Formula, System, Theory, Remark, Result
HCOOH adsorbed on Ru(0001) precovered with 1.3 hfac per nm², "1.59 nm² cell, hfac: hexafluoroacetylacetonate", optB88-vdW//rev-vdW-DF2, the same calculation in rev-vdW-DF2 missed its lab check on clean surfaces; an adsorbed state may be short-lived, "surface binding energy of the adsorbate, E_b (negative if bound) -1.22 eV"
W diffusion along the coincidence interface of Ru(0001) with N-terminated wurtzite AlN(000-1), "matched at 4:3 surface cells, rotated by 30°, AlN strained by 0.5% and 0.5%", r2SCAN, this method missed its lab check; an idealized interface, "ΔE_seg (reference: most stable solute site in bulk Ru, negative = segregation favored) -0.46 eV"